Computed values

hybrid DFT (HSE06) gives the (100) surface of tetragonal N₄Sc₄Ti in No. 87 (t_film = 7.0 Å) an electronic DOS in a window of about ±0.2 eV centered on the Fermi energy of 0.405 states/eV per atom.
r2SCAN+rVV10 gives the (111) surface of PdZn3 in Pm-3m (6.6 Å film) (remark: doubtful) an electronic DOS in a window of about ±0.2 eV centered on the Fermi energy of 0.413 states/eV per atom.
hybrid DFT (HSE06) predicts that tetragonal MoRu₄Ti₅ in No. 123 has an electronic DOS in a window of about ±0.2 eV centered on the Fermi energy of 0.365 states/eV per atom.
hybrid DFT (HSE06) predicts that the (112̄0) surface of AlCHf₂ MAX phase in No. 194 (t_film = 6.5 Å) has an electronic DOS in a window of about ±0.2 eV centered on the Fermi energy of 0.454 states/eV per atom.